crystal  symmetry  functional  ε(0)  experiment
europium(II) iodide (EuI2)  Pnma  r2SCAN+rVV10 and PBEsol+U  7.1  -
CaO2Zn  Pnma  r2SCAN  19.9  -
SrO2  C2/c  r2SCAN  9.2  -
BaCaCdSb2  Cmc2_1  r2SCAN and r2SCAN+rVV10  17.7  -
O8Sr6Zr  Fm-3m  r2SCAN  13.7  -
LaO3  Cmcm  r2SCAN and PBEsol  22.3  -
Cu2NiF6  C2/m  r2SCAN+U and HSE06  5.7  -
KMnCl3·2H2O  P-1  r2SCAN+U and HSE06  6.2  -
AlCa2O6Ru  C2/m  r2SCAN and HSE06  22.3  -
Na2Mg(SO4)2·4H2O  P2_1/c  r2SCAN  5.5  static permittivity 6.5 (astrakhanite)
cesium chlorate (CsClO3)  R3m  r2SCAN  5.3  -
AlAsCdSe  R3m  r2SCAN and r2SCAN+rVV10  10.2  -